3C-SiC (F-43m), interstitial Cu, in the lowest form on its migration path
functional: GGA-PBEsol
remark: not checked against measurements
one third of the trace of the isotropic elastic dipole tensor, Tr(P)/3, in the +1 charge state with the Fermi energy at the valence-band edge (positive if the defect expands the lattice): 14.0 eV